Mg2SiTe4 in I-42m, neutral Si-on-Te antisite, 56-atom cell, from the pure elements by PBEsol => formation energy 2.46 eV